Simulation summary

PBEsol gives Si: the Si(001) surface with 1 Ge, 1 O, 1 Si and 3 H added, structure cb1b82 an energy from the start of -0.33 eV.